Task: estimate the HSE06+rVV10 on r²SCAN+rVV10 geometries result for one Ni atom on free-standing pristine monolayer WSe2 in the 1H phase, under 6% biaxial tension (remark: the same calculation in r2SCAN+rVV10 missed its lab check).
Answer: binding energy (at its deepest site, against the free atom, positive if bound) 2.99 eV and energy relative to the free atom (at the transition state for passing through) -2.20 eV